Computed values

Q: What does r2SCAN meta-GGA give for LiBSe2 (I-42d)?
A: The m_e* (∥ ab) is 0.50 m_0 and the effective electron mass in the c direction is 0.31 m_0.

Task: estimate the r2SCAN meta-GGA result for V2IrBaO8 (P-3).
Answer: m_e* (∥ ab) 8.3 m_0

Q: What does r2SCAN+rVV10 give for MoTe4Br (P-1)?
A: The m_e* (6° from c*) is 0.25 m_0, the m_e* at 19° from b is 0.89 m_0 and the m_e* at 6° from a is 1.1 m_0.

Q: What does r2SCAN meta-GGA give for vanadyl phosphate (P2_1/c)?
A: The electron effective mass m_e* along the b direction is 1.7 m_0, the m_e* at 8° from a is 2.3 m_0 and the m_e* (8° from c*) is 7.7 m_0.

Task: estimate the r2SCAN+rVV10 result for C5H3BrOS (P21/c).
Answer: m_e* (8° from c*) 6.5 m_0, m_e* at 8° from a 9.5 m_0 and electron effective mass m_e* along the b direction 9.5 m_0

Q: What does r2SCAN+rVV10 give for C15H10KNO5 (P2_1)?
A: The electron effective mass m_e* along the b direction is 3.3 m_0 and the m_e* along a is 15 m_0.

Task: estimate the r2SCAN+rVV10 result for ZnBaS2 (Pnma).
Answer: electron effective mass m_e* along the b direction 0.30 m_0, effective electron mass in the c direction 0.50 m_0 and m_e* along a 0.81 m_0

Task: estimate the r2SCAN+U result for VCrMg14O16 (Pmmm).
Answer: m_e* along a 1.5 m_0, electron effective mass m_e* along the b direction 14 m_0 and effective electron mass in the c direction 18 m_0

Task: estimate the r2SCAN+rVV10 result for GdO(IO3) (Pca21).
Answer: effective electron mass in the c direction 0.56 m_0, m_e* along a 0.80 m_0 and electron effective mass m_e* along the b direction 12 m_0

Q: What does r2SCAN+rVV10 give for CuNd2CsS4 (Cmcm)?
A: The m_e* along a is 0.31 m_0, the electron effective mass m_e* along the b direction is 0.95 m_0 and the effective electron mass in the c direction is 1.8 m_0.

Task: estimate the r2SCAN+U result for NiVB2O6 (P-1).
Answer: effective electron mass at 11° to the b* axis 11 m_0, m_e* (10° from [001]) 16 m_0 and m_e* at 21° from a 26 m_0

Q: What does r2SCAN meta-GGA give for MgAs2O4 (P4_2/mbc)?
A: The m_e* (∥ ab) is 1.3 m_0 and the effective electron mass in the c direction is 0.91 m_0.